First-principles data

Formula & Symmetry & Method & Volume [Å³/atom] \\
\hline
Mo$_{3}$Li$_{2}$Te$_{4}$ & P$\bar{1}$ & r²SCAN+rVV10 & 22 \\